| formula | space group | functional | C11 [GPa] | C12 [GPa] | C13 [GPa] | C33 [GPa] | C44 [GPa] | C66 [GPa] |
|---|---|---|---|---|---|---|---|---|
| tetragonal Sc12TiAl3 | P4/mmm, #123 | r2SCAN meta-GGA | 99.2 | 43.6 | 46.2 | 102 | 50.8 | 51.2 |